DFT results

HISS gives an O vacancy decorated with NH near the interface of amorphous SiO2 on amorphous InGaZnO4 (3.3 Å into the amorphous InGaZnO4 from interface 1) (remark: one site in one model; a metastable level in HSE06; the same calculation in HSE06 missed its lab check) a transition level above valence band of amorphous InGaZnO4 (+1/0) of 1.37 eV.